Calculated properties

compound, case, functional, q_Hirshfeld(W) [e], Hirshfeld partial charge of each amido group [e], Hirshfeld Nα − Nβ for the W atom, Hirshfeld spin on each NH2 group
gaseous W(NH2)3, name: triamidotungsten, ωB97X-D3(BJ), 0.47, -0.16, 2.72, 0.09